We ran r2SCAN on SrMgZn<sub>2</sub>Ga<sub>2</sub> [P-3m1] and found that its formation energy per atom is -0.3 eV/atom. We ran r2SCAN on Ac<sub>5</sub>Am [Cmmm] and found that its formation energy per atom is 0.0 eV/atom. We ran r2SCAN on Mn<sub>2</sub>Co<sub>2</sub>IrPtGa<sub>2</sub> [P-4m2] and found that its formation energy per atom is -0.5 eV/atom. We ran r2SCAN on Mn<sub>3</sub>Ni<sub>12</sub>Sn [P4/mmm] and found that its formation energy per atom is -0.2 eV/atom. We ran r2SCAN on GaCr<sub>5</sub>S<sub>8</sub> [Cm] and found that its formation energy per atom is -0.9 eV/atom. We ran r2SCAN on Zr4NiCu [P4/mcc] and found that its formation energy per atom is -0.2 eV/atom. When Ca<sub>3</sub>PdIn<sub>3</sub>Ge<sub>2</sub> [P-62m] is calculated with r2SCAN, the formation energy per atom is -0.7 eV/atom. When La6Si2AsTe3 [C2/m] is calculated with r2SCAN+rVV10, the formation energy per atom is -1.6 eV/atom. When NH<sub>4</sub>(HF)<sub>3</sub>F [R3c] is calculated with r2SCAN+rVV10, the formation energy per atom is -1.4 eV/atom. When Mn<sub>6</sub>NiGaN<sub>2</sub> [Fm-3m] is calculated with r2SCAN, the formation energy per atom is -0.4 eV/atom. We ran r2SCAN on PtCuZn [Imm2] and found that its formation energy per atom is -0.4 eV/atom. We ran r2SCAN on V<sub>6</sub>CoPd [Pm-3] and found that its formation energy per atom is -0.1 eV/atom. When Y<sub>2</sub>AuIn [Fm-3m] is calculated with r2SCAN, the formation energy per atom is -0.7 eV/atom. We ran r2SCAN+rVV10 on CeAmSe<sub>3</sub> [Cmcm] and found that its formation energy per atom is -2.0 eV/atom. We ran r2SCAN+rVV10 on OsTc<sub>2</sub>O<sub>8</sub> [P-3m1] and found that its formation energy per atom is -1.3 eV/atom. When Mn<sub>2</sub>HfSe<sub>6</sub> [C2/m] is calculated with r2SCAN+rVV10, the formation energy per atom is -0.9 eV/atom. We ran r2SCAN+rVV10 on AgI<sub>4</sub> [P1] and found that its formation energy per atom is -0.1 eV/atom. We ran r2SCAN on Sc3SiTe2 [C2/m] and found that its formation energy per atom is -1.2 eV/atom. We ran r2SCAN on Nb3Mn2Zn [P4/mmm] and found that its formation energy per atom is 0.0 eV/atom. We ran r2SCAN on La<sub>5</sub>CoAl<sub>2</sub> [Pbam] and found that its formation energy per atom is -0.2 eV/atom. When CuHfNS [R-3m] is calculated with r2SCAN, the formation energy per atom is -1.3 eV/atom. When C2H12Cl6N6Sn [C2/c] is calculated with r2SCAN+rVV10, the formation energy per atom is -0.6 eV/atom. When Cu<sub>5</sub>ZnGaAl<sub>2</sub> [Cmc2<sub>1</sub>] is calculated with r2SCAN, the formation energy per atom is -0.1 eV/atom. When Ni<sub>4</sub>Pt<sub>3</sub> [Immm] is calculated with r2SCAN, the formation energy per atom is -0.1 eV/atom.